We ran optB86b-vdW on Te2Se in P3m1, No. 156 and found that its volume is 29.3 Å³ per atom.
We ran r2SCAN+rVV10 on NaTaSeF4 in Cc and found that its volume is 17.9 Å³ per atom.
We ran r2SCAN+rVV10 on NaMoO3(OH)·H2O in P21, No. 4 and found that its volume is 10.2 Å³ per atom.
We ran hybrid DFT (HSE06) on Tl2Si2O7 in C2/m, No. 12 and found that its volume is 12.7 Å³ per atom.